Simulation summary

We ran DFT (PBEsol) on ordered In0.5Sc0.5N (P3m1) (+2% uniaxial strain along [1-100]) and found that its calculated smallest direct gap is 1.347 eV. We ran DFT (PBEsol) on tetragonal yttrium dicarbide (I4/mmm) and found that its lattice constant a is 3.624 Å, its lattice constant c is 6.150 Å, its density is 4.644 g/cm³ and its mean distance to the nearest neighbour is 1.675 Å. When it is measured, a = 3.664, c = 6.169 Å (CaC2 type, 297 K, neutron diffraction) and the density is 4.528 g/cm³ (CaC2 type). We ran PBE+U on NiMn2NbO8 (C2/c) and found that its largest spin moment on one atom is 3.340 μB. We ran hybrid DFT (HSE06) on SiSn (P63mc) and found that its calculated band gap is 0.97 eV.